First-principles data

compound  space group  theory  remark  mean electron effective mass [electron masses]
NaCu2Ag3Cl6  #5  GFN1-xTB (tight binding)  -  0.73
Tl4CuAg3S4  #121  r²SCAN+rVV10  -  0.18
KAgSnCl6  #149  PBEsol+SOC  -  0.86
MgZn3Te3Se  #38  GGA-PBEsol  -  0.09
CsBa2TlI6  #146  r²SCAN+D4  -  1.32
Li2HgSiSe4  #121  HISS  -  0.20
Be2Zn4Se4STe  #1  LDA  -  0.16
SrCaPbSnO6  Pc  r²SCAN+rVV10  -  0.47
NaIF2  P63/mmc  TM  -  0.66
NaGeP  #186  GGA-PBEsol  -  0.26
Pb2Nb2O7  C2/m  optPBE-vdW  doubtful: it relaxed to a cell whose proportions differ from the given one's by over 8%  0.76
NaAgCdS2  #156  TASK  -  0.26